Within PBEsol ΔSCF on HSE06 geometries, an O atom (bonded to 2 Si at 1.61 to 1.62 Å with an angle of 138°; 2.0 Å from the defect's centre; 3.5 Å into the amorphous SiO2 from the interface) at a Si dangling bond (backed by three O) with added F (charge 0; 2.6 Å into the amorphous SiO2 from the interface) in a stack of Si(001)–SiO$_2$ interface model 4 (remark: atoms' shifts narrowly missed their lab check; one small model of the interface) is found to have a core-level O 1s binding-energy shift (relative to the mean line inside the amorphous SiO2 without the defect) of -0.06 eV, an initial-state part of the O 1s shift (relative to the mean line inside the amorphous SiO2 without the defect) of 0.03 eV and a final-state (screening) part of the O 1s shift (relative to the mean line inside the amorphous SiO2 without the defect) of -0.09 eV.

Within ωB97X-D3(BJ), gaseous Pd(OH)(dmap) (name: (1-dimethylamino-2-propoxo)(hydroxo)palladium) is found to have a Hirshfeld charge on the Pd atom of 0.66 e, a Hirshfeld charge on the hydroxo ligand of -0.43 e and a Hirshfeld charge on the 1-dimethylamino-2-propoxo ligand of -0.23 e.

The (C$_\text{Al}$–C$_\text{Al}$) defect complex in corundum (Al$_2$O$_3$) (charge +4, Ci symmetry, local vibrational mode: the highest of 6, shared by the defect's C and C) was studied in DFT (r2SCAN), where its share of the mode's kinetic energy (on one of the defect's two C) equals 0.39, its share of the mode's kinetic energy (on the other of the defect's two C) equals 0.34, its share of the mode's kinetic energy (on an O 1.26 Å from the defect's C, the higher in share of 2 such) equals 0.13, its share of the mode's kinetic energy (on an O 1.26 Å from the defect's C, the lower in share of 2 such) equals 0.11 and its angle of the motion from the c axis (for one of the defect's two C) equals 85 degrees.

The Cl$_\text{O}$ defect in corundum-type Ga$_2$O$_3$ (defect charge +1, conc. 1E20 cm-3, w/o free-carrier scattering, directional avg.) was studied in HSE06 (partly with r2SCAN force constants) + T-matrix and Boltzmann transport (remark: the same calculation in r2SCAN missed its lab check on dopants that give free carriers; the defect's scattering is probably a little low), where its reduction of the lattice thermal conductivity at 300 K equals 9.3 % and its added thermal resistivity at 300 K equals 7.0 m K/kW.

Within HISS + transition-state theory with a kT/h prefactor, an O vacancy near the interface of Al2O3 on GaN(0001) (2.9 Å into the amorphous Al2O3 from interface 2, the N face, (000-1), of GaN against Al2O3, total charge +1, reaction: H in the O vacancy → the vacancy + H on a nearby anion) (remark: one path at one site in one model; not checked against measurements) is found to have a log10 of the zero-point-corrected forward rate per second (at 125 °C) of -19.5 and a log10 of the zero-point-corrected forward rate per second (at 400 °C) of -6.0.

Within LAK on r2SCAN geometries, an O atom (bonded to 3 In and 1 Zn; 2.44 Å from the defect) at an O vacancy (charge +2; the missing O was bonded to 3 In and 1 Zn; nearest metals In at 2.0 Å, Zn at 2.2 Å, In at 2.2 Å, In at 2.9 Å and Zn at 3.1 Å) in amorphous mixed oxide of indium, gallium and zinc in the atomic proportions 10:1:1 (remark: such values missed their lab check; a learned potential made the glass; includes a lasting rearrangement of the glass) is found to have a quadrupole coupling C_Q of ¹⁷O of -2.35 MHz.

Within r2SCAN molecular dynamics, the recoil ejection of Hf from the surface of monoclinic HfO$_2$($\bar{1}$11), initially bare, with O replaced by S at 0.8 per nm² (outward normal kick, Hf site with 5 Hf-O and 1 Hf-S bonds to the surface, 1.13 Å down from the uppermost atom, 1.31 nm² surface cell at 0 K) (remark: not checked against measurements) is found to have an outward kinetic energy left to the HfOS once it has escaped (estimated after a recoil of 17.93 eV) of 0.49 eV, an outward kinetic energy left to the HfOS once it has escaped (estimated after a recoil of 22.07 eV) of 3.55 eV and an outward kinetic energy left to the HfOS once it has escaped (estimated after a recoil of 33.16 eV) of 11.72 eV.

Within HSE06-D3(BJ)//r2SCAN+rVV10 with a ωB97M-V cluster correction, the reaction O-Sn(NMe2)(OH)2* + H2O → O-Sn(OH)3* + HNMe2 (co-reactant's ligand exchange; following O-H* + Sn(NMe2)4 → O-Sn(NMe2)3* + HNMe2 and then O-Sn(NMe2)3* + H2O → O-Sn(NMe2)2(OH)* + HNMe2 and then O-Sn(NMe2)2(OH)* + H2O → O-Sn(NMe2)(OH)2* + HNMe2; the grafted Sn is bonded to one O of the surface) on α-cristobalite SiO2(101) with 4.9 single silanols per nm² (1.63 nm² cell) (remark: not checked against measurements) is found to have an adsorption energy before reaction (negative if bound) of -0.67 eV, a reaction energy (from the separated reactants to the separated products) of -0.04 eV, a reaction energy (from the separated reactants to the adsorbed products, before desorption) of -1.32 eV and a desorption energy of the gaseous product of 1.29 eV.

an M-phase (P21/c) HfO$_2$ ($\bar{1}$11) film with 6 layers of metal ions and vacuum on both sides (2 H$_2$O on each face, 2 La_Hf + 1 V_O per 44 Å² cell, dopants in the subsurface cation layer) was studied in one-shot HSE06 on r2SCAN+rVV10 orbitals and geometries (remark: not checked against measurements; sensitive to the arrangement of H; the k-mesh can miss a band edge), where its ionisation energy (face near the dopants) equals 6.88 eV, its ionisation energy (far face) equals 7.21 eV, its electron affinity (face near the dopants) equals 1.24 eV, its electron affinity (far face) equals 1.57 eV and its computed band gap (counting any surface states) equals 5.64 eV.

The band of the antisymmetric N-H stretch of hydrogen-bonded NH2 bonded to Hf and Si (one mode per cell) at the reacting site after the step N-HfCl3* + N2H4 → N-HfCl2(NHNH2)* + HCl (earlier: HfCl4 binds at N-H and loses Cl as HCl) on β-Si3N4(0001) with 6.0 NH2 and 6.0 NH per nm² (1.5 nm² cell) was studied in DFT-PBEsol (remark: not checked against measurements; the product may have lower forms; rough, from few k-points), where its infrared intensity (per cell, summed over both in-plane directions) equals 16 km/mol.

The Li$_\text{Al}$ defect in wurtzite AlN (charge +1, spin 3/2, about C3v symmetry, nucleus: Al with 4 N at 1.87 to 1.92 Å, 1.92 Å from the atom with the most spin, mean of 3 alike) was studied in hybrid DFT (HSE06) (remark: the isotropic part lacks core polarization), where its principal ²⁷Al hyperfine value (smallest in size) equals -6.78 MHz, its principal ²⁷Al hyperfine value (middle in size) equals -8.65 MHz and its principal ²⁷Al hyperfine value (largest in size) equals -8.76 MHz.

Within DFT (r2SCAN), the 99 O atoms in amorphous mixed oxide of indium, gallium and zinc in the atomic proportions 1:2:1 (non-defective cell, melt-quench realization 8) (remark: such values missed their lab check; a learned potential made the glass) is found to have a mean size of the quadrupole coupling C_Q of ¹⁷O (over all) of 3.94 MHz, a mean size of the quadrupole coupling C_Q of ¹⁷O (over the 55 bonded to 3 metals) of 5.07 MHz and a mean size of the quadrupole coupling C_Q of ¹⁷O (over the 43 bonded to 4 metals) of 2.48 MHz.

Within HISS, B interstitial near the amorphous Al$_2$O$_3$/amorphous InGaZn$_4$O$_7$ interface (site in a-InGaZn$_4$O$_7$ at 1.2 Å from interface no. 1, coordinated by 3 O in the +3 state and by 3 O in the +1 state) (remark: one site in one model; one charge is only metastable; not converged with the cell's size; its depth differs with its charge; the same calculation in HSE06 missed its lab check) is found to have a transition level above valence band of amorphous InGaZn4O7 (+3/+2) of 5.64 eV.

atomic H adsorbed on Ru(0001) precovered with 4.9 C2H5 per nm² (1.02 nm² cell) was studied in optB88-vdW//rev-vdW-DF2 (remark: the same calculation in rev-vdW-DF2 missed its lab check on clean surfaces; the layer has a lower arrangement that the search missed; the search may have missed a lower arrangement of the layer), where its formation energy (against H2(g)) equals -0.46 eV and its change in adsorption energy from the clean surface (positive if weaker) equals 0.09 eV.

Within PBEsol on r2SCAN geometries, La impurity in Ru$_2$Al$_3$ (space group #139) (chemical potentials bounded by the elemental phases or spontaneous vacancy formation, competing compounds not considered) (remark: the same calculation in r2SCAN missed its lab check) is found to have an equilibrium activation energy of diffusion by Ru vacancies, from its most stable site (Ru-rich) of 7.04 eV, an equilibrium activation energy of diffusion by Al vacancies, from its most stable site (Ru-rich) of 2.97 eV, an equilibrium activation energy of diffusion by Ru vacancies, from its most stable site (Al-rich) of 3.12 eV and an equilibrium activation energy of diffusion by Al vacancies, from its most stable site (Al-rich) of 4.63 eV.

The Be$_\text{Zr}$ defect in monoclinic ZrO$_2$ (space group #14) (total magnetic moment 0 μB for q = 0 and 1 μB for q = -1, metastable configuration at q = -1) was studied in hybrid DFT (HSE06) (remark: it has rearranged away from the named sites; the same atoms are lower as another defect; one charge is never the lowest (negative U); from an extrapolated curve; such values missed their lab check), where its relaxation energy (charge 0, from the geometry of charge -1) equals 3.00 eV and its relaxation energy (charge -1, from the geometry of charge 0) equals 3.95 eV.